Calculated properties

Q: What does PBEsol + Kubo-Greenwood give for randomly distributed substitutional Pd on Co sites in CoSi2 in Fm-3m, #225 (2.9 per 100 lattice sites, or 9% of the Co sites, atoms at rest, averaged over directions) (remark: the extrapolation to zero broadening is over 20% unsure)?
A: The residual resistivity ρ_0 is 6.6 micro-ohm cm and the ratio of residual resistivity ρ_0 to defect content is 2.3 μΩ cm per % of sites.

Q: What does GGA-PBEsol give for the band of the O-H stretch of OH bonded to Hf and La (one mode per cell) at the reacting site after the step O-H* + O-HfCl3* → (O)2HfCl2* + HCl (earlier: HfCl4 binds at O-H and loses Cl as HCl) on hydroxylated hexagonal La2O3(0001) surface with 10.0 OH/nm² (1.2 nm² cell) (remark: not checked against measurements; one of several forms of this termination; the product may have lower forms)?
A: The infrared intensity per cell for polarization perpendicular to the surface is 13 km/mol.

Task: estimate the HSE06 (partly with r2SCAN force constants) + T-matrix and Boltzmann transport result for substitutional C on the O site in monoclinic ZrO2 in P21/c, #14 (threefold O site, charge -2, no free-carrier scattering, 1e20 defects/cm³, averaged over directions) (remark: the same calculation in r2SCAN missed its lab check on dopants that give free carriers; the defect's scattering is probably a little low; the host's anharmonic force constants fit less well than usual).
Answer: k_L (T = 300 K, boundary scattering length 20 nm) 4.66 W/m·K, k_L (T = 300 K, boundary scattering length 100 nm) 6.56 W/m·K and k_L (T = 300 K, boundary scattering length 1000 nm) 8.45 W/m·K

Task: estimate the GGA-PBEsol result for F at the (11-24)[1-100] symmetric tilt grain boundary in hcp Ru (one solute atom per 0.65 nm²) (remark: only its sign in r2SCAN was checked against measurements).
Answer: Rice-Wang change in cleavage work per impurity atom (negative when embrittling), impurity at its minimum-energy site on either cleaved surface -3.99 eV